Simulation summary

| crystal | space group | system | theory | result |
|---|---|---|---|---|
| TaW2Mo | P2/m | +2% uniaxial strain along [010] | GGA-PBEsol | longest Mo–X distance (X = first-shell neighbor) 2.773 Å; strain averaged over the two transverse directions -0.588 % |
| B19 MoIr | Pmma | uniaxial strain ∥ [010]: +1% | r²SCAN | longest Mo–X distance (X = first-shell neighbor) 2.804 Å; strain averaged over the two transverse directions -0.215 % |
| ordered SnW0.5Mo0.5Se4 | Imm2 | uniaxial strain ∥ [001]: +2.4% | r2SCAN+rVV10 | longest Mo–X distance (X = first-shell neighbor) 2.635 Å; strain averaged over the two transverse directions -0.627 % |
| WMoMnB2 | Cmmm | under biaxial strain of -2.25% in the (001) plane | GGA-PBEsol | longest Mo–X distance (X = first-shell neighbor) 2.323 Å; εzz (z normal to the (001) plane) 2.084 % |
| W5MoN6 | Imm2 | +4.5% biaxial strain in the (001) plane | r²SCAN | longest Mo–X distance (X = first-shell neighbor) 2.524 Å; εzz (z normal to the (001) plane) -2.349 % |
| ordered VW0.5Mo0.5S4 | Pmm2 | under biaxial strain of -1.5% in the (010) plane | PBE+D3(BJ) | longest Mo–X distance (X = first-shell neighbor) 2.378 Å; εzz (z normal to the (010) plane) 0.447 % |
| ZrVMoSi6 | P2 | +0.8% biaxial strain in the (001) plane | GGA-PBEsol | longest Mo–X distance (X = first-shell neighbor) 2.776 Å; εzz (z normal to the (001) plane) -0.385 % |
| ordered W0.5Mo0.5N | Imm2 | - | r²SCAN | longest Mo–X distance (X = first-shell neighbor) 2.211 Å |